r²SCAN+rVV10 gives an F atom (bonded to Cl, and to Mg of the surface; one of 2 alike) of intact adsorbed ClF3 on clean MgO(100) (surface coverage 0.71 nm⁻²) (remark: at best metastable, as a reacted form is lower) a F-Cl bond distance of 1.86 Å, an adsorbate–surface F–Mg bond length of 2.05 Å and a Δz above the uppermost heavy atom of the adsorbate-free surface of 2.1 Å.